Computed values

## AgAl5Se5S3 (space group P-43m)
HSE06 results
computed band gap: 2.21 eV

## Bi2ThO4I2 (space group I4/mmm)
DD-r2SCANH with spin-orbit coupling results
computed band gap: 2.02 eV

## BaSrSi2N4 (space group Pbca)
HSE06 results
computed band gap: 4.09 eV

## GaZrTaO6 (space group P321)
HSE06 results
computed band gap: 5.30 eV

## Rb4Dy3BiO8 (space group P63/mmc)
HSE06 results
remark: 4f levels left out
computed band gap: 3.81 eV

## BaIr2P2 (space group P3221)
HSE06 results
computed band gap: 0.50 eV

## AuScW2O8 (space group C2/c)
HSE06 results
computed band gap: 2.53 eV

## Tl2WO6 (space group Aea2)
HSE06 results
computed band gap: 1.34 eV